Computed values

Q: What does DFT (r2SCAN) give for Ca4MgAl2Si3O14 (P1)?
A: The net magnetization is 0.00 μ_B/atom.

Q: What does r2SCAN+rVV10 give for Al₂Nb₅C₃ (R3̄m)?
A: The net magnetization is 0.00 μ_B/atom.

Task: estimate the DFT (r2SCAN) result for ErTl (Pm-3m) (remark: 4f moments left out).
Answer: net magnetization 0.00 μ_B/atom

Q: What does r2SCAN+rVV10 give for Sr₃Ge₂O₇ (I4/mmm)?
A: The net magnetization is 0.00 μ_B/atom.

Q: What does r2SCAN+U+rVV10 give for ZnMnCl4 (R-3m)?
A: The net magnetization is 0.00 μ_B/atom.

Q: What does DFT (r2SCAN) give for Sc₃GeS₂ (P3̄m1)?
A: The net magnetization is 0.00 μ_B/atom.

Q: What does r2SCAN+rVV10 give for BeZn₃S₄ (R3m)?
A: The net magnetization is 0.00 μ_B/atom.

Task: estimate the DFT (r2SCAN) result for CuCaSi₂ (Cmcm).
Answer: net magnetization 0.00 μ_B/atom

Q: What does DFT (r2SCAN) give for In₂Cd₂Pt₃ (R3̄m)?
A: The net magnetization is 0.00 μ_B/atom.

Q: What does r2SCAN+U give for Sr16Cu8O23 (P-1)?
A: The net magnetization is 0.00 μ_B/atom.

Q: What does DFT (r2SCAN) give for τ-Al₂Co₂₁B₆?
A: The net magnetization is 0.90 μ_B/atom.

Task: estimate the DFT (r2SCAN) result for AlZnTi₂ (P4/mmm) (remark: the magnetic order is undecided).
Answer: net magnetization 0.49 μ_B/atom